DFT results

At the HSE06 level, LiAgTiF₆ (space group #163) shows a calculated least direct gap of 4.06 eV and a calculated band gap with spin-orbit coupling of 3.95 eV. As measured, ZnSe (F-43m) has a density of 5.26 g/cm³ (theoretical density) and a cohesive energy of 125 kcal/mol. At the r²SCAN level, zincblende zinc monoselenide shows a density of 5.27 g/cm³, an energy above competing phases of -527 meV/atom and a cohesive energy of 2.85 eV/atom. According to r2SCAN+rVV10, Cd₈Zn₃PdTe₁₂ (space group #1) has a formation energy of -0.44 eV/atom. In the lab, Co2SiO4 (Pnma) shows a density of 4.63 g/cm³. According to r²SCAN, olivine dicobalt silicate has a density of 4.77 g/cm³, an energy above competing phases of 55 meV/atom and a cohesive energy of 5.56 eV/atom. At the r²SCAN level, the (110) facet of Ta₃WRu (space group #63) shows a surface energy of 3.24 J/m2. According to r²SCAN, the (011̄1) facet of TiTaN (space group #156) has an adsorption energy of H by r2SCAN of -1.32 eV, an adsorption energy of OH by r2SCAN of -2.353 eV and an adsorption energy of H less that of OH by r2SCAN of 1.03 eV. According to r2SCAN+U, CaV₂O₄ (space group #70) has a net magnetic moment of 0.00 μB/atom. At the r²SCAN level, Li2HfF6 (space group P-31m) shows a density of 5.21 g/cm³, an energy above competing phases of -15 meV/atom and a cohesive energy of 5.36 eV/atom. At the r²SCAN level, the (110) facet of La₂Ni₉Al (space group #65) shows a surface energy of 1.73 J/m2. At the r2SCAN+rVV10 level, KSrBi₂ (space group #123) shows a volume of 37.2 Å³/atom. At the PBEsol level, the (101̄1) facet of Zr₅Ga₂C₃ (space group #166) shows a surface energy of 2.13 J/m2. According to r²SCAN, the (021) facet of MnPt₆Zn₅ (space group #65) has a surface energy of 1.83 J/m2. At the r²SCAN level, the (112̄1) facet of Sc₃ZnGa₂ (space group #164) shows a surface energy of 1.46 J/m2. According to the study of a defect (r2SCAN, against HSE06's band edges), selenium incorporated on the vanadium sublattice in Bi₂₄V₂O₄₁ (space group #16) has a defect's formation energy in mid-gap, under the growth that favours it of 0.54 eV. At the r²SCAN level, TiCo₅ (space group #65) shows a mean energy of a set of vacancies of 1.59 eV. According to r²SCAN, Sr2PdZn (space group Amm2) has a net magnetic moment of 0.00 μB/atom. At the r²SCAN level, the (110) facet of ZrTiSb (space group #139) shows a surface energy of 1.32 J/m2. At the derived from HSE06, and from the study of doping limits (r2SCAN, against HSE06's band edges) level, MgAl₂SiN₄ (space group #31) shows a span between the two doping limits of 2.73 eV. According to r²SCAN, Pr₂Ti₃O₈I₂ (space group #60) has a volume of 17.2 Å³/atom. At the r2SCAN+rVV10 level, the (001) surface of ZrMo2O8 (space group C2/m) shows a surface energy of 0.29 J/m2. At the r²SCAN level, MnNb₄S₈ (space group #194) shows a formation energy of -1.31 eV/atom. At the r2SCAN+U ΔSCF, scaled to measurement level, TlLaP2S6 (space group P21/c) shows an estimated energy of Ce³⁺'s lowest 4f-5d absorption of 3.28 eV. According to r²SCAN, BaCu3Sb2 (space group P-1) (no spin) has a formation energy of -0.41 eV/atom. According to r²SCAN, the (121) facet of orthorhombic perovskite scandium orthoaluminate has an ionization energy of 6.84 eV.